Calculated properties

formula, space group, case, method, remark, result
Cr4ZnGa, P4/nmm, -, DFT-PBEsol, not the ground state; doubtful, D(E) averaged from about 0.4 eV below to about 0.4 eV above EF 0.681 states/eV per atom; Voigt–Reuss–Hill shear modulus 91.49 GPa; E_VRH 234.8 GPa; c11 310.6 GPa; c12 128.7 GPa; c13 123.0 GPa
MnPt9Au2, "P4/mmm, #123", "biaxial ε∥ = +1.5%, (100) plane", DFT-r2SCAN, -, D(E) averaged from about 0.4 eV below to about 0.4 eV above EF 0.824 states/eV per atom; electron spin polarization in an energy window around EF 1.89 %; largest local magnetic moment (spin contribution) 4.129 Bohr magnetons
PbPd6Bi, "Cmmm, #65", P4/mmm ordering, vdW-DF2, -, D(E) averaged from about 0.4 eV below to about 0.4 eV above EF 0.453 states/eV per atom
HfPd9Si2, "P4/mmm, #123", -, BEEF-vdW, -, D(E) averaged from about 0.4 eV below to about 0.4 eV above EF 0.345 states/eV per atom
Hf2Ta6SiGe3, C2, -, LDA (VWN), -, D(E) averaged from about 0.4 eV below to about 0.4 eV above EF 0.583 states/eV per atom
CsMnFeCl6, "P-31m, #162", -, WC, -, D(E) averaged from about 0.4 eV below to about 0.4 eV above EF 0.564 states/eV per atom; electron spin polarization in an energy window around EF -22.66 %; largest local magnetic moment (spin contribution) 4.250 Bohr magnetons
La4PtSeS2, Imma, Imma order with 62% unlike pairs, DFT-PBEsol, -, D(E) averaged from about 0.4 eV below to about 0.4 eV above EF 0.645 states/eV per atom; Voigt–Reuss–Hill shear modulus 33.86 GPa; E_VRH 89.08 GPa; largest normal-mode wavenumber at the simulation cell's Brillouin-zone center 239.1 1/cm; energy relative to the P2/m ordering 7.964 meV per atom; Poisson's ratio from the Hill-averaged bulk and shear moduli 0.315
CdGeTeO6, "P-31m, #162", -, MS0, -, D(E) averaged from about 0.4 eV below to about 0.4 eV above EF 0.579 states/eV per atom
Sr6TaO8, "Fm-3m, #225", "biaxial ε∥ = -3%, (001) plane", DFT-r2SCAN, -, D(E) averaged from about 0.4 eV below to about 0.4 eV above EF 0.314 states/eV per atom; elastic strain energy 18.78 meV per atom; mean biaxial stress (tension positive) -5.757 GPa
InGaAl10N10As2, "P1, #1", under uniaxial strain of +2% in the [100] direction, DFT-r2SCAN, -, "D(E) averaged from about 0.4 eV below to about 0.4 eV above EF 0.036 states/eV per atom; elastic strain energy 2.760 meV per atom; σ (uniaxial, tension positive) 3.657 GPa"
Y4CoPtPd, "P2/m, #10", -, DFT (LDA), -, D(E) averaged from about 0.4 eV below to about 0.4 eV above EF 0.741 states/eV per atom
Cd3SeTe2, P-3m1, -, DFT-PBEsol, -, D(E) averaged from about 0.4 eV below to about 0.4 eV above EF 0.315 states/eV per atom
Pt2Co3Ni2Al7, "P2/m, #10", -, DFT-PBEsol, -, D(E) averaged from about 0.4 eV below to about 0.4 eV above EF 0.514 states/eV per atom; electron spin polarization in an energy window around EF -5.90 %; largest local magnetic moment (spin contribution) 0.538 Bohr magnetons
BaVAs2O8, "C2/m, #12", -, DFT-PBEsol, -, D(E) averaged from about 0.4 eV below to about 0.4 eV above EF 0.224 states/eV per atom; electron spin polarization in an energy window around EF 95.91 %; largest local magnetic moment (spin contribution) 0.745 Bohr magnetons
Ni5Al6, "Immm, #71", -, MVS, -, D(E) averaged from about 0.4 eV below to about 0.4 eV above EF 0.393 states/eV per atom
Nb6Mo5Ni, "Immm, #71", -, HISS, -, D(E) averaged from about 0.4 eV below to about 0.4 eV above EF 0.480 states/eV per atom
Ga2Sn4BiAs, "Aem2, #39", "(001)-plane biaxial strain: +3.6%, cell clamped out of plane", DFT-PBEsol, -, D(E) averaged from about 0.4 eV below to about 0.4 eV above EF 0.206 states/eV per atom; elastic strain energy 22.29 meV per atom; mean biaxial stress (tension positive) 2.919 GPa
Zr3Pt4Ge4, Immm, on the lattice of Zr3Ni4Ge4, DFT-PBEsol, -, D(E) averaged from about 0.4 eV below to about 0.4 eV above EF 0.286 states/eV per atom
Ta4NbV3Fe4, "P2/m, #10", -, DFT-r2SCAN, -, D(E) averaged from about 0.4 eV below to about 0.4 eV above EF 1.058 states/eV per atom; Voigt–Reuss–Hill shear modulus 80.60 GPa; E_VRH 217.1 GPa; Poisson's ratio from the Hill-averaged bulk and shear moduli 0.347; longitudinal sound speed in the polycrystalline material 5.421 km s⁻¹; transverse elastic wave velocity in the polycrystal 2.623 km s⁻¹
Ba3Co2O6, "I4/mmm, #139", -, DFT-r2SCAN, doubtful: two programs disagree under PBEsol, D(E) averaged from about 0.4 eV below to about 0.4 eV above EF 0.557 states/eV per atom
Zr3TaNb8, "R3m, #160", -, DFT-r2SCAN, -, D(E) averaged from about 0.4 eV below to about 0.4 eV above EF 1.462 states/eV per atom
HfMnRhFe, "P-42m, #111", -, SCAN+rVV10, -, D(E) averaged from about 0.4 eV below to about 0.4 eV above EF 0.658 states/eV per atom; electron spin polarization in an energy window around EF 40.89 %; largest local magnetic moment (spin contribution) 3.705 Bohr magnetons
HfVPt2Se8, "P2/m, #10", FM, rVV10, -, D(E) averaged from about 0.4 eV below to about 0.4 eV above EF 0.440 states/eV per atom; electron spin polarization in an energy window around EF 45.04 %; largest local magnetic moment (spin contribution) 1.350 Bohr magnetons
FeIr2Al4, "P42/mmc, #131", -, DFT-r2SCAN, -, D(E) averaged from about 0.4 eV below to about 0.4 eV above EF 0.276 states/eV per atom; energy relative to the I4/mmm ordering -9.867 meV per atom